DFT results

formula & space group & functional & result \\
\hline
lanthanum cobalt oxyphosphide & P4/nmm, No. 129 & r2SCAN & Co–P nearest-neighbor distance 2.22 Å; La–O nearest-neighbor distance 2.35 Å \\
RbSmS2 & R-3m & r2SCAN+rVV10 & Sm–S nearest-neighbor distance 2.82 Å; Rb–S nearest-neighbor distance 3.32 Å \\
Gd$_{2}$Hf$_{2}$O$_{5}$S$_{2}$ & I4/mmm, No. 139 & r2SCAN & Hf–O nearest-neighbor distance 1.94 Å; Gd–O nearest-neighbor distance 2.51 Å; Gd–S nearest-neighbor distance 2.89 Å \\
pyrite-type platinum diphosphide & - & r2SCAN & nearest-neighbour spacing d(P–P) 2.18 Å; Pt–P nearest-neighbor distance 2.40 Å \\
cerium(III) vanadium(III) oxide & P2$_{1}$/c, No. 14 & r2SCAN+U & V–O nearest-neighbor distance 1.98 Å; Ce–O nearest-neighbor distance 2.39 Å \\
Y$_{11}$Nb$_{3}$O$_{24}$ & P1, No. 1 & r2SCAN & Nb–O nearest-neighbor distance 1.91 Å; Y–O nearest-neighbor distance 2.16 Å \\
Ba$_{2}$Ag(BO$_{3}$)$_{2}$ & C2/m, No. 12 & r2SCAN & B–O nearest-neighbor distance 1.35 Å; Ag–O nearest-neighbor distance 2.15 Å; Ba–O nearest-neighbor distance 2.66 Å \\
SrGa2S4 & Cccm & r2SCAN & Ga–S nearest-neighbor distance 2.26 Å; Sr–S nearest-neighbor distance 3.12 Å \\
Tb$_{2}$Cr$_{2}$C$_{3}$ & C2/m, No. 12 & r2SCAN & Cr–C nearest-neighbor distance 1.88 Å; Tb–C nearest-neighbor distance 2.48 Å \\
cobalt pyrophosphate & P2$_{1}$/c, No. 14 & r2SCAN+U & P–O nearest-neighbor distance 1.52 Å; Co–O nearest-neighbor distance 2.03 Å \\
Mg$_{2}$NiO$_{3}$ & Immm, No. 71 & r2SCAN+U & Mg–O nearest-neighbor distance 2.09 Å; Ni–O nearest-neighbor distance 2.10 Å \\
Bi$_{2}$Cu(SeO$_{3}$)$_{4}$ & P2$_{1}$/c, No. 14 & r2SCAN & Se–O nearest-neighbor distance 1.68 Å; Cu–O nearest-neighbor distance 1.93 Å; Bi–O nearest-neighbor distance 2.24 Å \\